Formula & System & Functional & Remark & C_Q(¹⁷O) [MHz] & Electric field gradient asymmetry parameter \\
\hline
low-density amorphous InGaZnO$_{4}$ (5.53 g/cm³) & O atom (bonded to 1 In and 2 Ga at 1.83 to 2.08 Å), sample 8, generated by quenching, no defect introduced & r2SCAN & such values missed their lab check; a learned potential made the glass & 4.77 & 0.20 \\